At the harmonic transition-state theory on optB88-vdW//rev-vdW-DF2 level, the reaction cyclo[CCHCH(O)CHCH]* → cyclo[CCCH(O)CHCH]* + H* on Mo(321) (remark: the same calculation in rev-vdW-DF2 missed its lab check on barriers) shows a log₁₀ of the forward rate constant kf (s⁻¹) at 200 °C of 10.7, a log₁₀ of the forward rate constant kf (s⁻¹) at 300 °C of 11.2, a log₁₀ of the forward rate constant kf (s⁻¹) at 400 °C of 11.6 and a log10 of the backward rate constant in site⁻¹ s⁻¹ at 300 °C and unit coverages of 3.2.